Computed values

| compound | space group | system | theory | workfunction [eV] |
|---|---|---|---|---|
| titanium zinc oxide (Ti₃Zn₂O) | P4₁32 | (001) face, film thickness 6.7 Å | DFT-PBEsol | 3.73 |
| Y2TeS | R3m | (11-20) surface, 9.9 Å film | DFT (r2SCAN) | 3.21 |